Formula  Space group  Method  Remark  Formation energy [eV per atom]  measured
Ba1 Se6 Sn2 Sr1  Amm2, #38  DFT (PBEsol)  -  -1.01  -
Ge2 O7 Sr1 Zr1  C2, #5  MS2  doubtful: it includes the strain energy of another functional's geometry  -2.65  -
Rh9 Ti1 V2  P-3m1, #164  optB86b-vdW  doubtful: it includes the strain energy of another functional's geometry  -0.47  -
C1 N2 Ta1 Zr2  I4mm, #107  optB88-vdW  doubtful: it includes the strain energy of another functional's geometry  -1.41  -
Ag1 Ba1 Ge1 Na1 Se4  I-4, #82  hybrid DFT (HSE06)  -  -1.05  -
tin(IV) sulfide  P2_1, #4  rev-vdW-DF2  -  -0.30  SnS2 (P-3m1): formation enthalpy = -154 kJ/mol (298 K)
Au4 Br1 Cl3 Se4  P1, #1  r2SCAN+D3(BJ)  -  -0.26  -
KZn4P3  R-3m  PET-OMat-S (machine-learned potential)  -  -0.32  -
Ca3W2N6  I4/mmm  rev-vdW-DF2  -  -1.19  -
TaRu3RhAl3  Amm2  hybrid DFT (HSE06)  doubtful: it includes the strain energy of another functional's geometry  -1.03  -
Au9 Ni1 Pt2  C2/m, #12  DFT (PBEsol)  -  0.04  -
Ag1 Au4 Zr1  C2/m, #12  DFT (PBEsol)  -  -0.34  -
Fe2 Rh1  Fd-3m, #227  PET-OMat-S (machine-learned potential)  -  0.04  -
Mo5 Ta1  Cmmm, #65  DFT (PBEsol)  -  -0.09  -
MgCd2Hg2Te5  Imm2  MACE-MPA-0 (machine-learned potential)  -  -0.45  -
Na2Ga2TeSe3  C2  r2SCAN+D3(BJ)  doubtful: it includes the strain energy of another functional's geometry  -0.93  -
Fr4AuBr3  Cmmm  r2SCAN+SOC  -  -1.58  -
YPtP2  I-4m2  DFT (PBEsol)  -  -1.15  -
W3MoSO7  Pm  rVV10  -  -1.85  -
Al3 Ga2 P1 Sb4  R3m, #160  PBEsol+D3(BJ)  -  -0.09  -
Br2 Cl2 Li2 Mg1  Cmmm, #65  WC  -  -1.89  -
WNi3  I4/mmm  rev-vdW-DF2  -  -0.10  -
Cd4 Hg1 Se2 Te3  R3m, #160  TPSS  doubtful: it includes the strain energy of another functional's geometry  -0.40  -
TaNb3SbN3  Cm  OFR2  doubtful: it includes the strain energy of another functional's geometry  -0.73  -